Calculated properties

When O vacancy near the amorphous Al2O3/amorphous SiO2 interface (6.1 Å into the amorphous SiO2 from interface 1, total charge 0, reaction: among the atoms of Si-Si + H2O, a step that breaks O-H and forms Si-H) is calculated with DFT-HSE06 (remark: one path at one site in one model; may include a change elsewhere in the stack; not checked against measurements), the energy of the final state relative to the neutral site alone and H2O in the gas is -3.78 eV.